{"formula": "Hf3Ti2N5", "sg": "C2/m", "case": "+0.75% biaxial strain in the (100) plane", "xc": "PBE", "longest Hf bond length in the first coordination shell [Å]": 2.273, "strain along the (100) plane normal [%]": -0.565}